{"compound": "DB_N (Si–N–Si site) in the vicinity of the SiO₂-on-Si₃N₄ interface", "system": "5.1 Å into the a-Si₃N₄ from interface 1", "method": "TASK", "remark": "one site in one model; shallow levels aren't counted", "stable charge with the Fermi level at the VBM of amorphous Si3N4 [e]": 0.00, "stable charge with the Fermi level at the CBM of amorphous Si3N4 [e]": -3}